Computed values

## hydroxylated monoclinic HfO2(-111), with 2.3 terminal OH, 2.3 bridging OH and 2.3 H2O per nm², one impact of a neutral 50 eV Ar atom, normal incidence, b(H) = 1.16 Å and b(O) = 1.18 Å, with H 0.2 Å above and O 0.3 Å below the top, Ts = 0 K
r2SCAN results
remark: not checked against measurements; a longer run might end differently; one trajectory, not a mean
total-energy difference, final state (relaxed slab, departed species at rest) minus initial state (undisturbed slab, free projectile): 1.06 eV

## Si0.5Ge0.5(100)-(2×1):Cl surface with one Cl bonded to each dimer atom, one impact of a neutral 50 eV Ar atom, incident at 55° from the normal, on a line that passes 1.64 Å from Cl 2.0 Å above the top and 1.44 Å from Cl 1.9 Å above the top, slab at 0 K
r²SCAN+rVV10 on r²SCAN geometries results
remark: not checked against measurements; a longer run might end differently; one trajectory, not a mean
total-energy difference, final state (relaxed slab, departed species at rest) minus initial state (undisturbed slab, free projectile): 2.19 eV